Computed values

1. CdZnSSe in Pmm2, -1% biaxial strain in the (010) plane: DFT-LDA average volume per atom 22.9 Å³ per atom